Computed values

chlorinated monoclinic HfO2(-111), with 2.3 terminal Cl and 6.9 bridging Cl per nm², reaction Cl* + HfCp(NMe2)3 → NMe2* + Hf(C5H5)Cl(NMe2)2 (HfCp(NMe2)3 = (cyclopentadienyl)tris(dimethylamido)hafnium), 1.31 nm² cell by rev-vdW-DF2//r²SCAN+rVV10 (remark: not checked against measurements; includes the strain of a crowded layer) -> energy change of reaction from isolated reactants to adsorbed products -0.62 eV, reaction energy from the separated reactants to the separated products 0.03 eV, energy required to desorb the gaseous product 0.65 eV